Simulation summary

initially bare Cu(100), after adsorbing 3.9 S per nm², 1.01 nm² cell / r2SCAN+rVV10 (remark: from a provisional projection) / back-bond strength as mean ICOHP before modification, Cu–Cu bonds that stay intact at surface Cu bonding to 1 added S: -0.91 eV / back-bond strength as mean ICOHP after modification, intact Cu–Cu bonds of surface Cu bonded to 1 added S: -0.82 eV